DFT results

Crystal  Space group  Case  Functional  Remark  Electron effective mass [m₀]
InGaO3  Cm  +3% uniaxial strain along [001], other dimensions held  DFT (PBEsol)  -  0.17
ScGaO$_3$  R3c  -  DFT (PBE)  doubtful  0.47
LiCr2InF8  I422  -  DFT (PBE)  -  0.73
Pb$_3$SnTi$_2$O$_9$  Cm  +0.5% strain applied along the [010] axis  LDA+U  doubtful: the cell may not be fully relaxed  1.34
WMoS4  P-6m2  +1.2% biaxial strain in the (0001) plane  vdW-DF  -  0.70
GeSnSi$_4$N$_8$  P1  -2.4% strain applied along the [100] axis  GFN1-xTB (tight binding)  -  0.78
double perovskite LiLa$_2$TaO$_6$  -  +2% (001) biaxial strain  DFT (PBE)  -  2.16
BaSrHfTiO$_6$  P4/nmm  -2.25% (001) biaxial strain  DFT-LDA  doubtful  0.59